Simulation summary

Crystal & Symmetry & System & Method & Result \\
\hline
Mg4Rh5Zn & P4/mmm & (110) surface, 8.7 Å film & r²SCAN & density of states within about 0.2 eV of the Fermi energy 0.647 states/eV per atom \\
Mg2Sc2Zr & - & (001) film, about 11 Å thick (on the ordered crystal's own axes) & HSE06 & density of states within about 0.2 eV of the Fermi energy 0.641 states/eV per atom \\
HfZrMoZn (110) surface & F$\bar{4}$3m, no. 216 & 9.3 Å slab & optB86b-vdW & density of states within about 0.2 eV of the Fermi energy 0.923 states/eV per atom \\
Sc$_{3}$RuGa$_{2}$Al$_{3}$ (10$\bar{1}$0) surface & P$\bar{6}$2m, no. 189 & 11.4 Å slab & HSEsol & density of states within about 0.2 eV of the Fermi energy 0.475 states/eV per atom \\
TaPt & - & (110) film, about 9 Å thick ({11-22} on the underlying hexagonal axes), with Pd for the outermost Pt & WC & density of states within about 0.2 eV of the Fermi energy 0.795 states/eV per atom \\
Ag$_{2}$In & - & slab model of the (001) surface, thickness ≈ 12 Å, indexed as {0001} in the underlying hexagonal cell, Ga substituted for the outermost In & r²SCAN & density of states within about 0.2 eV of the Fermi energy 0.244 states/eV per atom \\
LaPdGaAl & R3m & - & OFR2 & density of states within about 0.2 eV of the Fermi energy 0.641 states/eV per atom; mean carrier speed at the Fermi energy 3.950 10⁵ m/s \\
MoSi2-type Au$_{2}$Al (101) surface & - & 6.2 Å slab & vdW-DF & density of states within about 0.2 eV of the Fermi energy 0.350 states/eV per atom \\
Sr$_{3}$Ca$_{4}$ (101) surface & I4/mmm, no. 139 & 9.0 Å slab & HSE06 & density of states within about 0.2 eV of the Fermi energy 1.111 states/eV per atom \\
HfPt$_{2}$ (100) surface & I4/mmm, no. 139 & 8.6 Å slab & HSE06 & density of states within about 0.2 eV of the Fermi energy 0.351 states/eV per atom \\
Ba2Rh2Zn & R-3m & (11-20) surface, 4.4 Å film & GAM & density of states within about 0.2 eV of the Fermi energy 0.451 states/eV per atom \\
Ti$_{2}$C (10$\bar{1}$0) surface & P$\bar{3}$m1, no. 164 & 10.5 Å slab & GGA-PBEsol & density of states within about 0.2 eV of the Fermi energy 1.070 states/eV per atom \\